{"compound": "BaCaSn", "space_group": "Pnma", "system": "temperature: 300, bands: hse06, carriers: electrons, doping: 19", "method": "AMSET without the carriers' screening of phonons (r²SCAN's bands fitted to HSE06's, with spin-orbit coupling)", "AMSET-calculated electron mobility μe at room temperature [cm² V⁻¹ s⁻¹]": 105, "electron mobility μe at room temperature along the second-highest-mobility axis (AMSET) [cm² V⁻¹ s⁻¹]": 58, "Fröhlich scattering fraction for electrons in the impurity-free crystal at room temperature [%]": 97, "electron POP scattering rate at room temperature (undoped crystal) [per ps]": 52.9, "μe (n = 10¹⁹ cm⁻³, 300 K, AMSET) [cm² V⁻¹ s⁻¹]": 90, "electrical conductivity at an electron concentration of 10¹⁹ cm⁻³ and 300 K (AMSET) [S/cm]": 144}